Computed values

triclinic C₈H₈N₂O₂ (P-1, triclinic); DFT-HSE06; theoretical minimum direct band gap: 3.94 eV; theoretical electronic band gap Eg with SOC included: 3.94 eV
triclinic C₈H₈DyNO₉ (P-1, triclinic); DFT-HSE06 (remark: 4f levels left out); theoretical minimum direct band gap: 3.93 eV